{"compound": "C14H12BrClOS", "space_group": "P1", "method": "r2SCAN+rVV10", "enthalpy of formation [eV/atom]": -0.06}
{"compound": "CoUS3 (cobalt uranium sulfide)", "space_group": "Pnma", "method": "r²SCAN", "volume per atom [A^3/atom]": 18.0}
{"compound": "La2SnO2Se3", "space_group": "Pnma", "method": "r²SCAN", "Bader partial charge averaged over La sites [e]": 2.07, "Bader partial charge averaged over Sn sites [e]": 1.30, "Bader partial charge averaged over O sites [e]": -1.35, "Bader partial charge averaged over Se sites [e]": -0.91}
{"compound": "BaAgCr2O8 (barium silver chromium oxide)", "space_group": "P-1", "method": "HSE06", "computed VBM–CBM gap [eV]": 1.89}
{"compound": "SrAmO4 (strontium americium oxide)", "space_group": "Pbcm", "method": "r²SCAN", "nearest-neighbour bond length d(Am–O) [Å]": 1.85, "nearest-neighbour bond length d(Sr–O) [Å]": 2.48}
{"compound": "Zr3Se4", "space_group": "Cmmm", "method": "r²SCAN", "enthalpy of formation [eV/atom]": -1.49}
{"compound": "CsHoHgTe3 (cesium holmium mercury telluride)", "space_group": "Cmcm", "method": "HSE06", "remark": "4f levels left out", "computed minimum vertical gap between the valence and conduction bands [eV]": 1.70, "computed E_g (with SOC) [eV]": 1.47, "computed minimum direct band gap with spin-orbit coupling [eV]": 1.47}
{"compound": "LaBC", "space_group": "P212121", "method": "r²SCAN", "centre of gravity of the occupied C 2p states with respect to the Fermi energy [eV]": -4.25}